DFT results

MnPtF6 [R-3] by r2SCAN+rVV10 -> highest magnetic moment on any atom 4.07 Bohr magnetons, net magnetization 0.00 T, E(lowest non-FM order) − E(FM) -12 meV per magnetic atom
CuBrCl [Cm] by r2SCAN meta-GGA -> highest magnetic moment on any atom 0.52 Bohr magnetons, net magnetization 0.00 T, E(lowest non-FM order) − E(FM) -20 meV per magnetic atom